{"compound": "Ga2N4SnZn", "space_group": "#121", "method": "PBEsol0", "computed smallest direct gap [eV]": 2.518}
{"compound": "GaNi4Sc", "space_group": "#65", "method": "RPA@r²SCAN", "energy of formation [eV/atom]": -0.43}
{"compound": "AuGeLaZn2", "space_group": "#107", "method": "DFT-PBEsol", "energy of formation [eV/atom]": -0.60}
{"compound": "T2-Al2C2Mg", "space_group": "#164", "method": "DFT-r2SCAN", "shear modulus (Hill average) [GPa]": 101.8, "Young's modulus (Hill average) [GPa]": 247.5, "elastic constant C11 [GPa]": 360.9, "elastic constant C12 [GPa]": 88.26, "elastic constant C13 [GPa]": 47.54}
{"compound": "CdCl6CsTl", "space_group": "#149", "system": "ε_biax = +0.75% in the (0001) plane", "method": "MACE-MPA-0 (machine-learned potential)", "energy relative to the unstrained cell [meV/atom]": 0.393, "mean in-plane stress, positive in tension [GPa]": 0.224}
{"compound": "Ti2CoAl8", "space_group": "P4/mmm", "method": "DFT-r2SCAN", "resistivity from phonons at 300 K (in the basal plane) [μΩ cm]": 14.49, "resistivity from phonons at 300 K (along c) [μΩ cm]": 36.22, "electron-phonon coupling constant λ": 0.322, "electrons' mean free path at 300 K [nm]": 10.45}
{"compound": "InS2Sc", "space_group": "#160", "method": "DFT-HSE06", "lattice constant a [Å]": 3.733, "lattice constant c [Å]": 22.62, "density [g/cm³]": 4.084, "mean distance to the nearest neighbour [Å]": 2.722, "shortest distance from In to another atom [Å]": 3.124}
{"compound": "AtCl2Li3", "space_group": "#44", "system": "ε_biax = +1.2% in the (001) plane", "method": "rev-vdW-DF2", "computed band gap [eV]": 3.34}
{"compound": "Cd2Hg2Se5Zn", "space_group": "#8", "system": "ε_biax = +1.5% in the (001) plane", "method": "PET-OMAD-S (machine-learned potential)", "energy relative to the unstrained cell [meV/atom]": 2.202, "mean in-plane stress, positive in tension [GPa]": 0.864}
{"compound": "PtAgC4N4", "space_group": "Cmcm", "method": "rVV10", "volume [Å³/atom]": 18.4}
{"compound": "PdTi2Zn", "space_group": "#139", "method": "PET-OMat-S (machine-learned potential)", "elastic constant C44 [GPa]": 62.78, "Poisson's ratio (Hill average)": 0.426, "longitudinal speed of sound in a polycrystal [km/s]": 4.424, "transverse speed of sound in a polycrystal [km/s]": 1.586, "elastic Debye temperature [K]": 214.4}
{"compound": "Al2MgTe4", "space_group": "#125", "method": "DFT-PBEsol", "remark": "without LO-TO splitting", "top optical phonon [cm-1]": 361}
{"compound": "Al2Se3", "space_group": "#167", "system": "fixed Cr2Se3 cell", "method": "DFT-PBEsol", "remark": "without LO-TO splitting", "top optical phonon [cm-1]": 384}
{"compound": "Cd3Se3TeZn", "space_group": "#6", "system": "ε_biax = -0.8% in the (010) plane", "method": "DFT-PBEsol", "energy relative to the unstrained cell [meV/atom]": 0.843, "mean in-plane stress, positive in tension [GPa]": -0.598}
{"compound": "MgCd2Hg2Te5", "space_group": "R3m", "system": "+1% biaxial strain in the (0001) plane", "method": "DFT-HSE06", "computed smallest direct gap [eV]": 0.796}
{"compound": "SrZrAs2O8", "space_group": "C2/m", "system": "at 12 GPa", "method": "DFT-PBEsol", "lowest optical phonon at the zone centre (negative if imaginary) [cm⁻¹]": -83.21, "mean electronic relative permittivity": 3.774, "long-wavelength refractive index (mean over directions)": 1.943}